Computed values

compound & system & functional & remark & energy of molecular adsorption, with negative values meaning bound [eV] \\
\hline
a-TiO2 with a surface OH coverage of 4.1 per nm² & H2 adsorbed on a full inhibitor layer of bis(dimethylamino)dimethylsilane (bound by SiMe2(NMe2)2 + H* → SiC4H12N* + C2H7N; 2.0 per nm²), 1.46 nm² supercell & HSE06-D3(BJ)//r2SCAN+rVV10 & r2SCAN+rVV10 missed its lab check on layers' densities and losses; one patch of a glass that a learned potential made & -0.09 \\
clean Ru(0001) & RuO4 adsorbed on a full inhibitor layer of butylamine (bound by BuNH2 → C4H10N* + ½ H2; 2.5 per nm²), less one molecule per cell,, 1.57 nm² supercell & rev-vdW-DF2//r2SCAN+rVV10 & not checked against measurements; a better pose may have been missed; the adsorbed precursor has a lower state, perhaps behind a barrier & -4.31 \\
a-SiO2 with a surface OH coverage of 4.1 per nm² & MoO2Cl2 adsorbed on a full inhibitor layer of aniline (bound by aniline + OH* → C6H6N* + H2O; 3.4 per nm²), less one molecule per cell,, 1.45 nm² supercell & optB88-vdW//r2SCAN+rVV10 & not checked against measurements; one patch of a glass that a learned potential made; the slab has a lower form & -0.81 \\
a-Ta2O5 with a surface OH coverage of 4.7 per nm² & bis(dimethylamino)dimethylsilane adsorbed, 1.27 nm² supercell & rev-vdW-DF2//r2SCAN+rVV10 & not checked against measurements; one patch of a glass that a learned potential made; the slab has a lower form & -1.24 \\
amorphous Si3N4 surface with 4.3 NH2 nm⁻² and 4.3 NH nm⁻² & H2 adsorbed on a full inhibitor layer of acetic acid (bound by AcOH + NH2* → C2H3O2* + NH3; 4.3 per nm²), 1.16 nm² supercell & ωB97M-V//r2SCAN+rVV10 & r2SCAN+rVV10 missed its lab check on layers' densities and losses; one patch of a glass that a learned potential made; the slab has a lower form & -0.12 \\
clean W(110) & bis(tert-butylimido)bis(dimethylamido)molybdenum adsorbed on a full inhibitor layer of acetylacetone (enol) (bound by Hacac → C5H7O2* + ½ H2; 2.7 per nm²), less one molecule per cell,, 1.48 nm² supercell & r2SCAN+rVV10 & not checked against measurements; the inhibitors move aside, over an unknown barrier & -0.87 \\
Si(100)-(2×1), with one H on each dimer atom & ethanol adsorbed, 1.18 nm² cell & ωB97M-V//r2SCAN+rVV10 & not checked against measurements & -0.39 \\
bare Mo(110) & dicarbonyl(methylcyclopentadienyl)(nitrosyl)molybdenum adsorbed on a full inhibitor layer of butanethiol (bound by BuSH → C4H9S* + ½ H2; 5.9 per nm²), less one molecule per cell,, 1.54 nm² cell & optB88-vdW//r2SCAN+rVV10 & not checked against measurements; it binds more strongly between the inhibitors & -0.58 \\
hydroxylated wurtzite ZnO(0001), with 5.6 bridging OH per nm² & aniline adsorbed, 1.08 nm² cell & optB88-vdW//r2SCAN+rVV10 & not checked against measurements; includes a rearrangement of the surface; the polar slab has an unscreened field & -1.56 \\
amorphous Al2O3 with 7.2 OH per nm² & MoCl5 adsorbed on a full inhibitor layer of HCOOH (bound by HCOOH + OH* → CHO2* + H2O; 4.5 per nm²), less one molecule per cell,, 1.11 nm² cell & r2SCAN+rVV10 & not checked against measurements; one patch of a glass that a learned potential made; the slab has a lower form & -1.51 \\
bare tetragonal W2N(001), of the β-Mo2N type & H2 adsorbed, 1.46 nm² supercell & RPBE//r2SCAN+rVV10 & not checked against measurements; its electronic state is in doubt; the adsorbed molecule has a nearly broken bond; the slab has a lower form & -0.42 \\
hydroxylated monoclinic ZrO2(-111) with 4.5 bridging OH nm⁻² & H2 adsorbed on a full inhibitor layer of acetylacetone (enol) (bound by Hacac + OH* → C5H7O2* + H2O; 3.0 per nm²), 1.33 nm² supercell & ωB97M-V//r2SCAN+rVV10 & r2SCAN+rVV10 missed its lab check on layers' densities and losses & -0.10 \\
bare cubic TaN(100), distorted & HfI4 adsorbed, 1.54 nm² supercell & r2SCAN+rVV10 & not checked against measurements; a structure isn't fully relaxed; the ideal slab's distortion is peculiar to this cell & -4.52 \\
bare Pt(111) & bis(ethylbenzene)molybdenum adsorbed, 1.07 nm² cell & optB88-vdW//r2SCAN+rVV10 & not checked against measurements; a structure isn't fully relaxed; crowded by its periodic images; its electronic state is in doubt; the adsorbed molecule has a nearly broken bond & -2.89 \\
a-InGaZnO4 with a surface OH coverage of 6.9 per nm² & bis(ethylcyclopentadienyl)ruthenium adsorbed on a full inhibitor layer of butanethiol (bound by BuSH + OH* → C4H9S* + H2O; 5.2 per nm²), 1.16 nm² supercell & r2SCAN+rVV10 & not checked against measurements; one patch of a glass that a learned potential made; the slab has a lower form & -0.70 \\
bare TiN(100) surface & HfCl4 adsorbed on a full inhibitor layer of bis(dimethylamino)dimethylsilane (bound by SiMe2(NMe2)2 → SiC4H12N* + C2H6N*; 1.1 per nm²), 1.78 nm² supercell & rev-vdW-DF2//r2SCAN+rVV10 & not checked against measurements; its electronic state is in doubt & -2.54 \\